Computed values

Task: estimate the rev-vdW-DF2 result for BH2F adsorbed on Ru(0001) (remark: this method missed its lab check on binding energies; a bond is so stretched that an adsorbate may be little more than its pieces).
Answer: adsorption Gibbs free energy ΔG_ads(T, p) at T = 200 °C and p = 10 Pa, harmonic approximation -1.11 eV, adsorption Gibbs free energy ΔG_ads(T, p) at T = 300 °C and p = 10 Pa, harmonic approximation -0.88 eV and adsorption Gibbs free energy ΔG_ads(T, p) at T = 400 °C and p = 10 Pa, harmonic approximation -0.64 eV

Task: estimate the r²SCAN+rVV10//rev-vdW-DF2 result for adsorbed CH₃ on Mo(111) (remark: the same calculation in rev-vdW-DF2 missed its lab check on binding energies).
Answer: adsorption Gibbs free energy ΔG_ads(T, p) at T = 200 °C and p = 10 Pa, harmonic approximation -1.22 eV, adsorption Gibbs free energy ΔG_ads(T, p) at T = 300 °C and p = 10 Pa, harmonic approximation -0.98 eV and adsorption Gibbs free energy ΔG_ads(T, p) at T = 400 °C and p = 10 Pa, harmonic approximation -0.74 eV

Q: What does r²SCAN+rVV10//rev-vdW-DF2 give for C2H2 adsorbed on Si-terminated hexagonal MoSi2(10-11) (remark: the same calculation in rev-vdW-DF2 missed its lab check on binding energies)?
A: The adsorption Gibbs free energy ΔG_ads(T, p) at T = 200 °C and p = 10 Pa, harmonic approximation is -1.67 eV, the adsorption Gibbs free energy ΔG_ads(T, p) at T = 300 °C and p = 10 Pa, harmonic approximation is -1.41 eV and the adsorption Gibbs free energy ΔG_ads(T, p) at T = 400 °C and p = 10 Pa, harmonic approximation is -1.14 eV.

Q: What does optB88-vdW//rev-vdW-DF2 give for Al(CH3)2F adsorbed on Rh(211) (remark: the same calculation in rev-vdW-DF2 missed its lab check on binding energies; some starts fell apart, so it may be short-lived)?
A: The adsorption Gibbs free energy ΔG_ads(T, p) at T = 200 °C and p = 10 Pa, harmonic approximation is -0.96 eV, the adsorption Gibbs free energy ΔG_ads(T, p) at T = 300 °C and p = 10 Pa, harmonic approximation is -0.70 eV and the adsorption Gibbs free energy ΔG_ads(T, p) at T = 400 °C and p = 10 Pa, harmonic approximation is -0.43 eV.

Q: What does r²SCAN+rVV10//rev-vdW-DF2 give for TiCl₄ adsorbed on the (131) surface of C54-phase TiSi₂ with mixed Si/Ti termination (lattice parameters a < b < c) (remark: the same calculation in rev-vdW-DF2 missed its lab check on binding energies)?
A: The adsorption Gibbs free energy ΔG_ads(T, p) at T = 200 °C and p = 10 Pa, harmonic approximation is -2.15 eV, the adsorption Gibbs free energy ΔG_ads(T, p) at T = 300 °C and p = 10 Pa, harmonic approximation is -1.88 eV and the adsorption Gibbs free energy ΔG_ads(T, p) at T = 400 °C and p = 10 Pa, harmonic approximation is -1.61 eV.